{"formula": "MoZr2B6", "sg": "P6/mmm", "case": "neutral vacant Zr site (Va_Zr), 27 atoms per supercell", "xc": "HSE06", "density of states N(E) averaged over approximately E_F ± 0.4 eV [states/eV per atom]": 0.221}
{"formula": "La2Cu4AsP2", "sg": "C2221", "xc": "PBEsol", "density of states N(E) averaged over approximately E_F ± 0.4 eV [states/eV per atom]": 0.456, "energy of mixing ΔE_mix (reference states: La2Cu4P3 and La2Cu4As3, both in space group I-4m2) [meV atom⁻¹]": -8.111}